Calculated properties

amorphous Si3N4 with 4.3×10¹⁴ cm⁻² NH2 and 4.3×10¹⁴ cm⁻² NH, (cyclopentadienyl)tris(dimethylamido)hafnium adsorbed on a full inhibitor layer of butanoic acid (bound by nPrCOOH + NH2* → C4H7O2* + NH3; 4.3 per nm²), 1.16 nm² cell by transition-state theory on HSE06-D3(BJ)//r2SCAN+rVV10 (remark: not checked against measurements; one patch of a glass that a learned potential made; the slab has a lower form; with estimated vibrations) => Arrhenius activation energy for molecular desorption (250 °C) 0.74 eV, 150 °C rate constant for desorption as the intact molecule, as log10(k/s⁻¹) 10.2, 250 °C rate constant for desorption as the intact molecule, as log10(k/s⁻¹) 11.9, 350 °C rate constant for desorption as the intact molecule, as log10(k/s⁻¹) 13.1
SiOCH model surface of methylated a-SiO2 (2.8 Si-CH3/nm², 1.4 OH/nm²), trimethoxy(phenyl)silane adsorbed, 1.45 nm² cell by transition-state theory on rev-vdW-DF2//r2SCAN+rVV10 (remark: not checked against measurements; one patch of a glass that a learned potential made; the slab may have a lower form) => Arrhenius activation energy for molecular desorption (250 °C) 0.93 eV, 150 °C rate constant for desorption as the intact molecule, as log10(k/s⁻¹) 8.5, 250 °C rate constant for desorption as the intact molecule, as log10(k/s⁻¹) 10.7, 350 °C rate constant for desorption as the intact molecule, as log10(k/s⁻¹) 12.1, 450 °C rate constant for desorption as the intact molecule, as log10(k/s⁻¹) 13.1
amorphous Ta2O5 with 4.7 OH/nm², tricarbonyl(trimethylenemethane)ruthenium adsorbed on a full inhibitor layer of acetylacetone (enol) (bound by Hacac + OH* → C5H7O2* + H2O; 3.1 per nm²), less one molecule per cell,, 1.27 nm² cell by transition-state theory on r2SCAN+rVV10 (remark: not checked against measurements; one patch of a glass that a learned potential made; the slab has a lower form; with estimated vibrations) => Arrhenius activation energy for molecular desorption (250 °C) 0.76 eV, log10(A_des / s⁻¹) for molecular desorption at 250 °C 17.6, 150 °C rate constant for desorption as the intact molecule, as log10(k/s⁻¹) 8.5, 250 °C rate constant for desorption as the intact molecule, as log10(k/s⁻¹) 10.3, 350 °C rate constant for desorption as the intact molecule, as log10(k/s⁻¹) 11.4
clean (110) surface of tungsten, SiH3(NSi2H6) adsorbed, 1.13 nm² cell by transition-state theory on r2SCAN+rVV10 => Arrhenius activation energy for molecular desorption (250 °C) 7.04 eV, log10(A_des / s⁻¹) for molecular desorption at 250 °C 21.5, 150 °C rate constant for desorption as the intact molecule, as log10(k/s⁻¹) -62.4, 250 °C rate constant for desorption as the intact molecule, as log10(k/s⁻¹) -46.3, 350 °C rate constant for desorption as the intact molecule, as log10(k/s⁻¹) -35.5, 450 °C rate constant for desorption as the intact molecule, as log10(k/s⁻¹) -27.6
amorphous HfO2 with 6.7 OH/nm², 1,2,4-triazole adsorbed, 1.19 nm² cell by transition-state theory on r2SCAN+rVV10 (remark: not checked against measurements; one patch of a glass that a learned potential made) => Arrhenius activation energy for molecular desorption (250 °C) 1.39 eV, log10(A_des / s⁻¹) for molecular desorption at 250 °C 17.3, 150 °C rate constant for desorption as the intact molecule, as log10(k/s⁻¹) 0.7, 250 °C rate constant for desorption as the intact molecule, as log10(k/s⁻¹) 3.9, 350 °C rate constant for desorption as the intact molecule, as log10(k/s⁻¹) 6.1, 450 °C rate constant for desorption as the intact molecule, as log10(k/s⁻¹) 7.6
amorphous Al2O3 with 7.2 OH/nm², isopropoxodimethylaluminium adsorbed on a full inhibitor layer of acetic acid (bound by AcOH + OH* → C2H3O2* + H2O; 5.4 per nm²), 1.11 nm² cell by transition-state theory on HSE06-D3(BJ)//r2SCAN+rVV10 (remark: not checked against measurements; one patch of a glass that a learned potential made; the reference layer relaxed to a lower form; the slab has a lower form; with estimated vibrations) => Arrhenius activation energy for molecular desorption (250 °C) 1.37 eV, 150 °C rate constant for desorption as the intact molecule, as log10(k/s⁻¹) 6.5, 250 °C rate constant for desorption as the intact molecule, as log10(k/s⁻¹) 9.6, 350 °C rate constant for desorption as the intact molecule, as log10(k/s⁻¹) 11.7
TiN(111) capped with a complete NH layer in place of the next N layer, MoO2Cl2 adsorbed, 0.93 nm² cell by transition-state theory on optB88-vdW//r2SCAN+rVV10 (remark: not checked against measurements; crowded by its periodic images; the adsorbed molecule is an ion) => Arrhenius activation energy for molecular desorption (250 °C) 0.97 eV, 150 °C rate constant for desorption as the intact molecule, as log10(k/s⁻¹) 4.4, 250 °C rate constant for desorption as the intact molecule, as log10(k/s⁻¹) 6.7, 350 °C rate constant for desorption as the intact molecule, as log10(k/s⁻¹) 8.2, 450 °C rate constant for desorption as the intact molecule, as log10(k/s⁻¹) 9.2
clean (110) surface of molybdenum, bis(ethylcyclopentadienyl)ruthenium adsorbed on a full inhibitor layer of trimethoxy(propyl)silane (bound by Si(nPr)(OMe)3 → SiC5H13O2* + CH2O* + ½ H2; 2.0 per nm²), less one molecule per cell,, 1.54 nm² cell by transition-state theory on optB88-vdW//r2SCAN+rVV10 (remark: not checked against measurements; with estimated vibrations) => Arrhenius activation energy for molecular desorption (250 °C) 2.05 eV, 150 °C rate constant for desorption as the intact molecule, as log10(k/s⁻¹) -6.0, 250 °C rate constant for desorption as the intact molecule, as log10(k/s⁻¹) -1.3, 350 °C rate constant for desorption as the intact molecule, as log10(k/s⁻¹) 1.8